First-principles data

| Formula | System | Theory | Remark | Result |
|---|---|---|---|---|
| hydroxylated α-Al2O3(0001), with 15.3 bridging OH per nm² | Ge atom (bonded to 4 F, and to O of the surface) of intact adsorbed GeF4, coverage 0.73 per nm² | r²SCAN ΔSCF on r²SCAN+rVV10 geometries | its lab check passed, but had no case like this; a 3p hole stands in for the 3d one; less sure, as electrons probably drifted into a level that the hole pulls down | E_B(Ge 3d5/2) (adsorbate-free surface E_vac = 0, calibrated to one experimental line) 37.33 eV |
| Si₀.₅Ge₀.₅(100) with all dimers as OH–Si–Ge–H, alternating in orientation along the row | surface Ge atom (bonded to H and 2 Ge, and to C of the adsorbate; 1.4 Å below the adsorbate-free surface's top heavy atom) beside reacted CO2 (inserted into a surface Ge-Si bond), areal coverage of 0.82 per square nanometer | PBEsol ΔSCF on r²SCAN+rVV10 geometries | one random arrangement of the alloy; a 3p hole stands in for the 3d one; other products may be lower | E_B(Ge 3d5/2) (adsorbate-free surface E_vac = 0, calibrated to one experimental line) 33.85 eV; Ge 3d5/2 core-level shift with respect to the substrate line 0.48 eV |
| bare Ge(100), with buckled dimers (p(2×2)) | surface Ge atom (bonded to 3 Ge, and to N of the adsorbate; 0.6 Å below the adsorbate-free surface's top heavy atom; one of 3 alike) beside the adsorbed product of the step Hf(NEtMe)4 → Hf(NEtMe)3* + NEtMe*, coverage 0.78 per nm² | HSE06 ΔSCF on r²SCAN+rVV10 geometries | its lab check passed, but had no case like this; a 3p hole stands in for the 3d one; the product may have lower forms | E_B(Ge 3d5/2) (adsorbate-free surface E_vac = 0, calibrated to one experimental line) 34.16 eV; Ge 3d5/2 core-level shift with respect to the substrate line 0.34 eV |
| adsorbate-free Mo(110) | Ge atom (in GeH; bonded to H, and to 4 Mo of the surface) of reacted GeH4 (split into GeH (on Mo) and 3 × H (on Mo)), areal coverage of 0.89 per square nanometer | RPBE ΔSCF on r²SCAN+rVV10 geometries | its lab check passed, but had no case like this; a 3p hole stands in for the 3d one; other products may be lower | Fermi-referenced Ge 3d5/2 XPS binding energy calibrated to a single measured peak 28.57 eV |
| bare Si(100), with buckled dimers (p(2×2)) | Ge atom (in Cl2Ge; bonded to 2 Cl, and to Si of the surface) of reacted GeCl4 (split into Cl2Ge (on Si) and 2 × Cl (on Si)), coverage 0.85 per nm² | PBEsol ΔSCF on r²SCAN+rVV10 geometries | its lab check passed, but had no case like this; a 3p hole stands in for the 3d one; other products may be lower; less sure, as electrons probably drifted into a level that the hole pulls down | E_B(Ge 3d5/2) (adsorbate-free surface E_vac = 0, calibrated to one experimental line) 35.64 eV |
| (2×2)-O/Ru(0001) (0.25 ML, hcp hollow) | Ge atom (in Cl2Ge; bonded to 2 Cl, and to O and Ru of the surface) of reacted GeCl4 (split into Cl2Ge (on O and Ru) and 2 × Cl (on Ru)), areal coverage of 0.99 per square nanometer | r²SCAN ΔSCF on r²SCAN+rVV10 geometries | its lab check passed, but had no case like this; a 3p hole stands in for the 3d one; other products may be lower | Fermi-referenced Ge 3d5/2 XPS binding energy calibrated to a single measured peak 30.07 eV |